Simulation summary

SCAN run on W3Mo3Al2 (R32) finished: DOS within ~0.2 eV of E_F = 0.428 states/eV per atom